Crystal	Case	Method	Remark	ΔEr of re-attaching the weakest-held molecule [eV]
disordered RuO2 layer on Ru(0001), with 3.8 OH per nm² (a model of ruthenium's native oxide)	full inhibitor layer of aniline (bound by aniline + OH* → C6H6N* + H2O), 1.57 nm² cell, 3.8 molecules per nm²	RPBE//r²SCAN+rVV10	r2SCAN+rVV10 missed its lab check on layers' densities and losses; its electronic state is in doubt; one patch of a glass that a learned potential made; sensitive to the site; the layer with a gap isn't in its best packing	0.52